Computed values

Compound & Space group & Case & Theory & Surface energy γ relative to the bulk crystal and gas-phase H2 [J m⁻²] \\
\hline
cubic carbon & Fd-3m & (111) facet, d_slab = 12.3 Å, hydrogen termination & PW91 & -1.034 \\